Computed values

PBEsol gives ScHf3Pt12 [P4/mmm] a D(E) averaged from about 0.4 eV below to about 0.4 eV above EF of 0.298 states/eV per atom.
r²SCAN predicts that a neutral Sb monovacancy in a sheet of MnSbTe (36-atom simulation cell, with respect to the elemental phases) has an E_form of 0.04 eV.
HSE06 predicts that CuBaAs [I41md] has an a of 4.469 angstrom, a lattice constant c of 15.11 angstrom, a crystal density of 6.072 g cm⁻³, a nearest-neighbor distance averaged over all atoms of 2.800 angstrom and a minimum interatomic distance of 2.525 angstrom.
HSE06 predicts that a neutral Pd-on-Ni antisite in ZnNiPdSr [R3m] (32-atom simulation cell, with respect to the elemental phases) (remark: doubtful: it includes the strain energy of another functional's geometry) has an E_form of -1.13 eV.